Within r2SCAN, one impact of a neutral 25 eV He atom on rearranged amorphous Si3N4 with NH2 and NH groups (incident along the normal, aimed at a point 0.1 Å from the highest Si atom, on a line that passes 0.60 Å from H 0.7 Å above the top and 0.66 Å from N at the top, slab at 0 K, at the moment of the greatest force on the projectile) (remark: not checked against measurements; one trajectory, not a mean; a learned potential made the glass) is found to have a potential energy U, with U = 0 for the slab at rest and the projectile infinitely far away of 10.70 eV.